Relaxed structures from a DFT study of an ordered monolayer of the phosphonic acid C12H27O3P (R-PO(OH)2 → RPO3* + H2, R = dodecyl) on bare NiAl(110)

They can include metastable forms, forms that only their symmetry keeps from distorting, and reference structures, such as a clean host or a free molecule. Many lattices were held, and may come from another functional. Learned potentials proposed many of the starting structures, and made any amorphous part.

A slab (8 Al, 12 C, 25 H, 8 Ni, 3 O and 1 P atoms), relaxed in rev-vdW-DF2 with the first 8 atoms held:
57
Lattice="-2.8575 4.0411 0 -2.8575 -4.0411 0 0 0 42" pbc="T T F"
Ni -2.857 -2.02 1
Al -4.286 0 1
Al -1.429 0 1
Ni -2.857 2.021 1
Al -1.429 -2.021 3.021
Ni -2.857 0 3.021
Ni 0 0 3.021
Al -1.429 2.021 3.021
Al -4.281 -0.013 4.986
Al -1.433 0.032 4.983
Ni -2.825 -2.014 5.157
Ni -2.917 2.032 5.193
Ni -2.853 0.017 6.844
Ni -2.828 -4 6.854
Al -4.291 -1.949 7.231
Al -4.288 1.958 7.671
O -2.147 -0.644 8.692
O -1.373 1.734 9.088
O -3.83 1.17 9.345
P -2.388 0.651 9.531
H -3.055 3.333 10.973
C -2.148 0.212 11.254
H -2.738 -0.712 11.394
H -2.986 -3.1 11.584
C -0.689 -0.008 11.672
H -2.622 0.995 11.87
H -4.331 -1.36 12.981
H -1.152 -1.519 13.144
C -0.623 -0.545 13.103
C -4.925 -0.716 13.659
H -4.41 0.265 13.669
H -1.195 0.127 13.774
H -2.895 -2.098 14.973
H -2.563 1.741 15.044
C -2.056 2.727 15.066
C -3.514 -1.482 15.656
H -3.013 -0.494 15.704
H -2.667 3.359 15.74
C -3.518 -2.116 17.047
H -1.161 0.938 16.994
H -4.355 1.146 16.962
C -2.123 -2.289 17.647
H -4.139 -1.502 17.728
H -1.625 -1.3 17.71
C -2.139 -2.936 19.031
H -5.491 0.115 18.963
H -2.975 0.327 18.969
C -3.608 0.935 19.646
H -2.771 -2.333 19.71
H -3.111 1.923 19.712
H -4.136 -0.695 20.961
H -1.594 -0.492 20.979
C -3.632 0.289 21.032
C -2.24 0.114 21.637
H -4.259 0.9 21.708
H -1.743 1.088 21.776
H -2.281 -0.383 22.619

A slab (8 Al, 12 C, 25 H, 8 Ni, 3 O and 1 P atoms), relaxed in rev-vdW-DF2 with the first 8 atoms held:
57
Lattice="-2.8575 4.0411 0 -2.8575 -4.0411 0 0 0 42" pbc="T T F"
Ni -2.857 -2.02 1
Al -4.286 0 1
Al -1.429 0 1
Ni -2.857 2.021 1
Al -1.429 -2.021 3.021
Ni -2.857 0 3.021
Ni 0 0 3.021
Al -1.429 2.021 3.021
Al -4.277 -0.004 4.95
Al -1.456 -0.012 5.052
Ni -2.866 -2.03 5.161
Ni -2.853 2.011 5.162
Ni -5.607 -0.017 6.84
Ni -3.022 -0.012 6.939
Al -1.401 -1.981 7.251
Al -1.39 1.945 7.293
O -1.053 -1.274 8.913
O -3.276 -0.02 8.956
O -1.099 1.301 9.004
P -1.822 -0.014 9.445
H -2.561 3.121 11.108
C -1.725 -0.134 11.234
H -2.297 -1.044 11.489
H -2.644 -3.299 11.687
H -2.264 0.723 11.674
C -0.285 -0.242 11.761
H -3.96 -1.554 13.089
H -3.627 2.306 13.239
C -3.11 3.286 13.202
C -4.558 -0.917 13.771
H -4.047 0.066 13.79
H -0.842 -0.083 13.856
H -2.526 -2.307 15.059
H -2.192 1.524 15.138
C -4.545 -1.53 15.171
C -3.143 -1.703 15.754
H -2.645 -0.715 15.817
H -2.297 3.133 15.855
H -3.975 0.914 17.033
C -3.141 -2.36 17.135
H -0.779 0.691 17.067
C -4.601 1.505 17.729
H -3.764 -1.762 17.828
H -1.251 -1.546 17.809
H -5.102 -0.156 19.02
H -2.588 0.065 19.023
C -4.612 0.834 19.103
C -3.22 0.66 19.711
H -2.387 -2.618 19.794
H -2.727 1.649 19.79
H -3.733 -0.992 21.004
H -1.194 -0.773 21.02
C -3.238 -0.006 21.088
C -1.842 -0.179 21.687
H -3.867 0.591 21.773
H -1.351 0.797 21.837
H -1.877 -0.688 22.663

A slab (8 Al, 12 C, 25 H, 8 Ni, 3 O and 1 P atoms), relaxed in rev-vdW-DF2 with the first 8 atoms held:
57
Lattice="-2.8575 4.0411 0 -2.8575 -4.0411 0 0 0 42" pbc="T T F"
Ni -2.857 -2.02 1
Al -4.286 0 1
Al -1.429 0 1
Ni -2.857 2.021 1
Al -1.429 -2.021 3.021
Ni -2.857 0 3.021
Ni 0 0 3.021
Al -1.429 2.021 3.021
Al -4.292 -0.011 4.987
Al -1.425 0.035 4.984
Ni -2.797 -2.006 5.196
Ni -2.892 2.03 5.163
Ni -2.865 -4.02 6.847
Ni -2.887 0.043 6.857
Al -4.283 -1.945 7.234
Al -4.288 1.959 7.678
O -0.718 -0.643 8.696
O -1.493 1.734 9.09
O -4.751 1.169 9.351
P -0.479 0.652 9.535
H -2.677 -0.7 10.971
C -0.723 0.213 11.258
H -2.993 3.327 11.396
H -2.74 0.947 11.589
C -2.183 -0.004 11.673
H -3.103 -3.049 11.876
H -4.26 -1.357 12.97
H -1.725 -1.521 13.14
C -2.252 -0.546 13.103
C -3.667 -0.718 13.653
H -4.18 0.264 13.667
H -1.68 0.122 13.777
H -3.178 -2.31 15.031
H -2.845 1.941 14.959
C -3.682 -1.323 15.057
C -2.226 2.552 15.644
H -3.071 -0.695 15.735
H -2.724 3.541 15.696
H -4.246 1.141 16.945
H -1.725 0.925 16.978
C -2.223 1.914 17.033
C -3.619 1.742 17.633
H -4.459 -1.518 17.717
H -1.256 -1.309 17.701
H -2.772 -3.72 18.947
H -3.116 0.096 18.941
C -3.604 1.088 19.014
C -4.994 0.921 19.628
H -2.628 -2.129 19.7
H -2.969 1.684 19.696
H -4.473 -0.718 20.933
H -1.299 -0.506 20.946
C -4.973 0.266 21.009
C -0.653 0.092 21.61
H -4.346 0.872 21.69
H -1.146 1.067 21.757
H -0.615 -0.414 22.588

A slab (20 Al, 24 C, 50 H, 20 Ni, 6 O and 2 P atoms), relaxed in rev-vdW-DF2 with the first 20 atoms held:
122
Lattice="2.8575 8.0821 0 -5.7149 4.0411 0 0 0 42" pbc="T T F"
Ni -2.857 2.021 1
Ni 0 2.021 1
Al -4.286 4.041 1
Al -1.429 4.041 1
Al 1.429 4.041 1
Ni -2.857 6.062 1
Ni 0 6.062 1
Al -1.429 8.082 1
Al 1.429 8.082 1
Ni -2.858 10.103 1
Ni 0 0 3.021
Al -1.429 2.021 3.021
Ni -2.857 4.041 3.021
Ni 0 4.041 3.021
Al -4.286 6.062 3.021
Al -1.429 6.062 3.021
Al 1.429 6.062 3.021
Ni -2.857 8.082 3.021
Ni 0 8.082 3.021
Al -1.429 10.103 3.021
Al -4.273 4.024 5.004
Al -1.428 4.039 5.002
Al 1.405 4.025 4.994
Al -1.452 8.084 4.988
Al 1.443 8.077 5.041
Ni -0.001 6.074 5.076
Ni -2.88 10.079 5.103
Ni 0.013 10.079 5.104
Ni 0.015 2.001 5.168
Ni -2.831 6.052 5.172
Ni -0.066 7.869 6.843
Ni -2.92 8.091 6.837
Ni -2.837 4.001 6.915
Ni -0.029 4.165 6.908
Ni -2.798 11.974 6.925
Al -1.351 2.115 7.224
Al -4.308 5.946 7.243
Al -1.332 10.083 7.255
Al -1.496 5.968 7.554
Al 1.457 6.058 7.842
O -0.634 8.865 8.59
O -3.318 8.747 8.846
O -1.157 1.5 8.966
O -4.432 6.459 9.02
O -1.933 6.591 9.304
O 1.097 7.101 9.397
P -3.273 7.331 9.541
P 0.642 8.577 9.467
H 0.454 4.837 10.737
H -1.415 10.314 10.675
H -2.713 3.041 10.863
C 0.219 8.971 11.166
C -3.514 7.677 11.285
C -0.494 10.325 11.288
H -0.407 8.146 11.549
C 0.807 4.223 11.585
H -2.729 8.408 11.554
H 0.08 3.397 11.695
H 1.161 8.962 11.744
H -3.321 6.76 11.866
H -5.39 3.835 12.247
H -0.984 6.159 12.358
H -3.873 4.711 12.477
H 1.543 5.934 12.659
C -0.849 10.654 12.737
C 0.837 5.097 12.839
C -4.483 3.88 12.882
C -0.52 5.674 13.24
H -1.447 9.827 13.169
H -2.781 2.625 13.343
H -1.204 4.853 13.533
H 1.253 4.524 13.69
H -0.801 1.477 13.882
H -2.239 7.751 14.03
H 0.748 2.292 14.142
H 0.28 7.503 14.071
C -4.873 4.179 14.328
C -0.392 6.678 14.387
C 0.11 1.466 14.513
H -2.648 11.437 14.714
C -1.712 7.27 14.877
H -3.96 4.181 14.957
H 0.119 6.188 15.24
H -2.377 6.456 15.229
H -1.887 3.122 15.548
H -0.854 9.106 15.637
H -3.365 9.37 15.684
H -0.319 3.896 15.828
C -0.279 1.736 15.967
C -1.516 8.292 15.998
C -0.978 3.078 16.181
H -0.934 0.919 16.327
C -2.817 8.896 16.522
H -5.083 5.738 16.597
H -0.974 7.811 16.836
H -3.474 8.087 16.898
H -2.975 4.721 17.227
H -1.966 10.753 17.236
H 1.234 6.919 17.36
H -1.407 5.492 17.513
C -1.367 3.332 17.637
C -2.598 9.93 17.627
C -2.066 4.672 17.86
H -2.024 2.513 17.988
C 1.819 6.469 18.186
H -0.459 3.287 18.271
H -2.021 9.47 18.453
H 1.194 5.647 18.589
H -0.224 0.272 18.859
H -4.081 6.327 18.949
H 0.11 8.514 19.06
H -2.498 7.098 19.211
C -2.455 4.919 19.318
C 2.038 7.52 19.275
C -3.146 6.265 19.532
H -3.117 4.101 19.66
H -1.547 4.862 19.948
C 0.729 8.058 19.851
H -3.064 11.123 20.085
H 0.136 7.25 20.311
H -3.401 6.428 20.591
H 0.905 8.826 20.62

A slab (20 Al, 24 C, 50 H, 20 Ni, 6 O and 2 P atoms), relaxed in rev-vdW-DF2 with the first 20 atoms held:
122
Lattice="2.8575 8.0821 0 -5.7149 4.0411 0 0 0 42" pbc="T T F"
Ni -2.857 2.021 1
Ni 0 2.021 1
Al -4.286 4.041 1
Al -1.429 4.041 1
Al 1.429 4.041 1
Ni -2.857 6.062 1
Ni 0 6.062 1
Al -1.429 8.082 1
Al 1.429 8.082 1
Ni -2.858 10.103 1
Ni 0 0 3.021
Al -1.429 2.021 3.021
Ni -2.857 4.041 3.021
Ni 0 4.041 3.021
Al -4.286 6.062 3.021
Al -1.429 6.062 3.021
Al 1.429 6.062 3.021
Ni -2.857 8.082 3.021
Ni 0 8.082 3.021
Al -1.429 10.103 3.021
Al -4.289 4.05 4.962
Al -1.467 4.038 5.001
Ni -2.86 6.077 5.046
Al -4.263 8.09 5.008
Al -1.386 8.07 4.998
Ni 0.011 2.022 5.1
Al 1.39 8.085 5.067
Ni -2.838 10.098 5.122
Ni -0.015 6.044 5.195
Ni -0.052 10.099 5.194
Ni -0.035 4.042 6.796
Ni -5.625 4.106 6.872
Ni -2.951 4.095 6.889
Ni -2.726 8.037 6.861
Ni -0.096 7.984 7.025
Al -1.441 2.029 7.196
Al 1.507 6.135 7.231
Al -4.25 6.11 7.326
Al -1.476 10.211 7.426
Al -1.459 5.936 7.583
O 0.67 3.206 8.641
O -1.581 1.911 9.003
O 1.583 5.54 8.971
O -0.066 7.823 9.045
O -0.932 5.161 9.241
O -1.242 10.07 9.259
P 0.481 4.553 9.437
P 0.039 9.252 9.6
H -2.859 7.746 10.639
H -0.419 0.672 10.899
H -3.843 6.308 10.942
C 0.783 4.135 11.152
C -3.65 7.337 11.297
H 1.499 7.357 11.401
C 0.37 9.21 11.37
H -0.104 3.604 11.542
C 1.671 8.426 11.625
H -2.394 2.179 11.698
H 0.867 5.088 11.702
H -0.492 8.774 11.904
H -1.162 6.666 12.125
H -4.332 4.017 12.452
C -3.134 7.317 12.735
H -2.174 5.373 12.766
C -1.898 6.435 12.92
C -0.63 0.506 13.039
H -2.888 8.354 13.038
H -2.419 10.748 13.083
H -0.427 1.578 13.234
C -5.059 3.741 13.242
H -3.936 6.985 13.423
H 0.74 6.005 13.717
H 1.472 8.283 13.789
H -2.425 3.326 14.032
C -1.252 6.616 14.294
H -0.246 4.698 14.387
H -0.995 7.686 14.432
C 0.003 5.771 14.51
C -4.421 3.933 14.618
H -0.552 10.102 14.702
C -3.16 3.093 14.828
H -4.175 5.004 14.762
H -1.993 6.385 15.084
H -3.073 9.406 15.284
H -5.16 3.686 15.406
H -0.522 2.662 15.62
C 0.657 5.992 15.874
H 0.912 7.065 15.984
H -4.057 8.117 15.984
C -3.802 9.19 16.089
C -2.509 3.306 16.195
H -1.521 1.384 16.316
H -2.249 4.377 16.312
C -1.259 2.456 16.421
H -0.077 5.775 16.674
H -1.156 8.768 16.86
H -3.248 3.089 16.99
H -4.337 6.059 17.214
C -3.135 9.421 17.446
H -2.863 10.491 17.543
H -2.159 7.492 17.557
C -1.89 8.561 17.664
C -0.603 2.686 17.783
H -0.33 3.755 17.882
H -5.35 4.796 17.922
C 0.638 1.824 18.016
H -3.866 9.223 18.254
H 0.773 8.121 18.443
H -1.341 2.487 18.584
H -2.427 5.406 18.82
C -1.225 8.782 19.023
H -0.96 9.852 19.125
H -0.225 6.849 19.181
C 0.023 7.923 19.226
C -4.421 6.098 19.378
H -4.147 7.166 19.47
H -3.444 4.157 19.566
C -3.185 5.228 19.601
H -1.957 8.573 19.825
H 0.553 1.864 20.175
H 0.497 8.116 20.202
H -2.715 5.428 20.576

A slab (20 Al, 24 C, 50 H, 20 Ni, 6 O and 2 P atoms), relaxed in rev-vdW-DF2 with the first 20 atoms held:
122
Lattice="-8.5724 8.0821 0 -2.8575 -4.0411 0 0 0 42" pbc="T T F"
Ni -2.857 -2.02 1
Al -4.286 0 1
Al -1.429 0 1
Ni -8.572 2.021 1
Ni -5.715 2.021 1
Ni -2.858 2.021 1
Al -10.001 4.041 1
Al -7.144 4.041 1
Al -4.286 4.041 1
Ni -8.572 6.062 1
Al -4.286 -2.021 3.021
Al -1.429 -2.021 3.021
Ni -5.715 0 3.021
Ni -2.857 0 3.021
Ni 0 0 3.021
Al -7.144 2.021 3.021
Al -4.286 2.021 3.021
Ni -8.572 4.041 3.021
Ni -5.715 4.041 3.021
Al -7.144 6.062 3.021
Al -4.286 -0.004 4.994
Al -1.446 -0.011 4.952
Al -7.125 4.036 4.964
Ni -2.887 -2.021 5.077
Ni -8.564 2.024 5.078
Ni -2.858 2.007 5.072
Al -4.312 4.02 5.078
Al -9.961 4.069 5.089
Ni -5.769 1.984 5.192
Ni -8.512 6.081 5.189
Ni -0.158 0.067 6.832
Ni -5.623 -0.14 6.872
Ni -2.798 0.03 6.881
Ni -8.346 4.045 6.926
Ni -5.853 4.031 6.949
Al -1.464 -1.983 7.185
Al -4.293 2.025 7.2
Al -7.11 6.199 7.39
Al -7.178 1.897 7.462
Al -4.28 -2.198 8.003
O -5.084 -0.715 8.873
O -9.734 5.547 8.91
O -4.357 1.718 9.038
O -7.594 7.142 8.958
O -6.821 1.191 9.205
O -3.546 -3.026 9.55
P -5.397 0.68 9.531
P -10.658 4.506 9.593
H -8.092 5.014 10.776
H -8.26 3.265 10.963
H -3.059 0.869 11.056
H -3.444 -0.843 11.234
C -5.172 0.47 11.298
C -10.099 4.388 11.301
C -8.57 4.235 11.397
H -5.856 -0.326 11.644
C -3.7 0.163 11.614
H -5.491 1.414 11.776
H -10.627 3.548 11.788
H -10.424 5.316 11.805
H -6.129 5.166 12.319
H -6.134 3.418 12.567
H -1.38 0.998 12.714
C -8.072 4.357 12.839
H -1.456 -0.743 12.989
C -6.546 4.367 12.964
C -3.368 0.273 13.101
C -1.861 0.226 13.345
H -8.468 5.295 13.279
H -3.763 1.232 13.493
H -8.49 3.538 13.457
H -3.879 -0.524 13.676
H -6.993 1.364 13.935
H -4.118 3.66 14.229
H -2.371 -2.778 14.342
C -6.079 4.571 14.407
C -7.418 0.572 14.584
H -8.075 7.607 14.66
C -1.459 0.444 14.801
H -6.511 5.516 14.794
C -2.803 -3.558 15
H -6.499 3.77 15.046
H -1.898 1.397 15.16
H -1.9 -0.349 15.437
H -5.043 1.645 15.594
H -5.038 -0.091 15.924
H -9.015 5.623 15.945
C -6.999 0.823 16.034
C -5.486 0.869 16.249
H -8.992 3.892 16.292
C -2.38 -3.286 16.442
H -7.445 1.778 16.378
C -9.436 4.853 16.621
H -4.579 4.08 16.682
H -2.825 -2.328 16.778
H -11.375 4.018 17.106
H -3.123 1.95 17.28
H -7.06 5.959 17.543
H -3.139 0.215 17.617
C -5.091 1.147 17.701
C -3.581 1.181 17.934
H -7.047 4.229 17.892
H -5.531 2.113 18.02
C -9 5.146 18.055
C -7.482 5.193 18.224
H -5.545 0.38 18.357
H -9.437 6.111 18.382
H -9.422 4.38 18.733
H -4.054 -1.801 18.986
H -7.919 2.233 19.144
H -1.235 0.502 19.35
C -3.196 1.459 19.388
H -5.07 4.539 19.52
C -1.684 1.475 19.613
H -3.629 2.429 19.698
C -7.031 5.483 19.655
C -8.367 1.47 19.801
H -3.662 0.697 20.039
H -7.456 6.452 19.98
H -7.457 4.721 20.332
H -4.288 -2.353 20.663
H -8.058 1.691 20.834

A slab (20 Al, 24 C, 50 H, 20 Ni, 6 O and 2 P atoms), relaxed in rev-vdW-DF2 with the first 20 atoms held:
122
Lattice="-8.5724 8.0821 0 -2.8575 -4.0411 0 0 0 42" pbc="T T F"
Ni -2.857 -2.02 1
Al -4.286 0 1
Al -1.429 0 1
Ni -8.572 2.021 1
Ni -5.715 2.021 1
Ni -2.858 2.021 1
Al -10.001 4.041 1
Al -7.144 4.041 1
Al -4.286 4.041 1
Ni -8.572 6.062 1
Al -4.286 -2.021 3.021
Al -1.429 -2.021 3.021
Ni -5.715 0 3.021
Ni -2.857 0 3.021
Ni 0 0 3.021
Al -7.144 2.021 3.021
Al -4.286 2.021 3.021
Ni -8.572 4.041 3.021
Ni -5.715 4.041 3.021
Al -7.144 6.062 3.021
Ni -2.882 1.982 4.949
Ni -2.799 -2 4.995
Al -10.015 4.006 5.036
Al -7.188 4.025 5.005
Al -7.118 -0.004 5.081
Al -1.409 0.048 5.053
Ni -8.565 1.962 5.054
Ni -8.636 6.052 5.091
Al -4.348 -0.083 5.229
Ni -5.664 2.003 5.171
Ni -5.888 4.009 6.892
Ni -4.214 -2.004 6.992
Ni -2.726 -0.05 6.973
Ni -8.635 4.018 6.965
Ni -8.536 8.037 6.956
Al -3.891 1.999 7.096
Al -7.224 2.001 7.213
Al -7.18 6.025 7.168
Al -1.518 -2.092 7.473
O -4.676 2.998 8.397
O -6.694 1.279 8.816
O -9.552 6.484 9.178
Al -4.162 -1.656 9.315
P -6.892 -0.1 9.475
O -5.6 -0.747 9.978
O -1.075 0.811 10.168
P -1.493 -0.661 10.307
O -3.027 -0.747 10.399
H -6.118 4.515 10.358
H -5.614 1.994 10.778
C -5.203 4.104 10.827
H -9.372 4.742 11.269
H -7.671 0.832 11.517
C -5.494 2.776 11.543
H -8.18 7.014 11.618
C -9.255 6.839 11.804
H -6.473 2.866 12.049
H -3.441 2.341 12.087
H -4.77 0.232 12.178
C -9.496 5.373 12.171
H -10.54 5.244 12.506
H -0.976 -0.571 12.631
C -4.441 2.322 12.553
H -8.713 2.789 12.855
H -7.489 5.008 12.882
C -4.729 0.908 13.051
C -8.525 4.907 13.259
H -4.401 3.03 13.404
H -3.927 -1.702 13.516
H -5.73 0.873 13.524
H -2.683 0.478 13.574
C -8.753 3.472 13.728
C -3.687 0.38 14.031
H -9.775 3.375 14.141
H -8.593 5.587 14.131
C -3.926 -1.074 14.429
H -7.959 0.897 14.406
H -6.714 3.098 14.357
C -7.735 3.015 14.774
H -4.94 -1.172 14.864
H -3.664 1.012 14.94
H -3.162 -3.707 14.976
H -1.884 -1.531 14.98
C -7.963 1.59 15.271
C -2.896 -1.606 15.422
H -7.76 3.711 15.636
H -6.116 5.55 15.713
H -5.911 1.211 15.842
C -3.152 -3.044 15.864
H -4.292 3.053 15.926
H -2.879 -0.952 16.316
H -1.309 0.924 16.303
C -6.92 1.131 16.29
H -9.685 4.589 16.425
H -8.097 6.455 16.489
C -4.281 3.746 16.79
C -10.695 4.529 16.871
H -6.919 1.824 17.153
H -5.078 -0.678 17.318
H -5.282 3.667 17.254
C -8.097 7.146 17.356
H -3.489 1.171 17.453
H -2.103 -2.873 17.745
C -6.077 -0.75 17.79
H -9.112 7.084 17.789
H -8.92 2.687 17.953
H -7.35 4.532 18.041
C -3.429 1.871 18.31
C -7.076 6.667 18.388
H -6.056 -0.047 18.646
H -4.211 -2.571 18.741
H -4.41 1.805 18.819
C -7.339 5.246 18.882
H -2.613 -0.733 18.958
H -9.936 3.322 19.247
C -2.326 1.408 19.262
H -8.317 5.176 19.385
H -6.567 4.912 19.594
C -2.536 -0.01 19.788
H -2.26 2.112 20.111
H -1.705 -0.331 20.436
H -3.467 -0.084 20.373

A slab (20 Al and 20 Ni atoms), relaxed in rev-vdW-DF2 with the first 20 atoms held:
40
Lattice="-8.5724 8.0821 0 -2.8575 -4.0411 0 0 0 42" pbc="T T F"
Ni -2.857 -2.02 1
Al -4.286 0 1
Al -1.429 0 1
Ni -8.572 2.021 1
Ni -5.715 2.021 1
Ni -2.858 2.021 1
Al -10.001 4.041 1
Al -7.144 4.041 1
Al -4.286 4.041 1
Ni -8.572 6.062 1
Al -4.286 -2.021 3.021
Al -1.429 -2.021 3.021
Ni -5.715 0 3.021
Ni -2.857 0 3.021
Ni 0 0 3.021
Al -7.144 2.021 3.021
Al -4.286 2.021 3.021
Ni -8.572 4.041 3.021
Ni -5.715 4.041 3.021
Al -7.144 6.062 3.021
Ni -2.829 -2.016 4.984
Ni -2.906 1.99 4.958
Ni -8.6 6.05 5.047
Al -7.111 0.042 5.082
Al -1.429 0.038 5.083
Ni -8.574 2.01 5.055
Ni -5.658 2.043 5.07
Al -10.017 4.025 5.073
Al -7.159 4.035 5.056
Al -4.315 -0.057 5.172
Ni -4.272 -1.96 6.987
Ni -2.798 0.102 7.038
Ni -8.608 4.042 7.006
Ni -5.769 4.041 6.98
Ni -8.6 8.01 7.01
Al -4.034 2.254 7.145
Al -1.6 -2.037 7.204
Al -7.114 1.997 7.185
Al -7.174 6.049 7.22
Al -5.077 -0.005 7.996
